First-principles data

α-cristobalite SiO2(101) surface with 4.9 single silanol groups per nm², band of the O-H stretch of OH bonded to Mg and Si (one mode per cell) at the reacting site after the step Mg-O-H* + HfCl4 → Mg-O-HfCl3* + HCl (earlier: MgCp2 binds at O-H and loses Cp as CpH, then H2O replaces the grafted group's Cp with OH, releasing CpH), in-plane cell area of 1.6 nm² by rev-vdW-DF2 (remark: such values missed their lab check in r2SCAN+rVV10; the product may have lower forms) => harmonic wavenumber 3598 cm-1
adsorbate-free Ir(111), band of the in-plane vibration of H bonded to three Ir (the lower in wavenumber of 2 such; one mode per cell) at the reacting site before the step F* + H* → HF (earlier: HF dissociates at a bond to H), in-plane cell area of 1.0 nm² by DFT-PBEsol (remark: such values missed their lab check in r2SCAN+rVV10) => harmonic wavenumber 678 cm-1